Computed values

B3LYP-D3(BJ) saddle energies with OrbMol vibrations in transition-state theory and a hole-coating simulation gives GeH2Me(NMe2), 100 °C a log10 of the exposure required to coat the hole, in Pa·s of 2.42.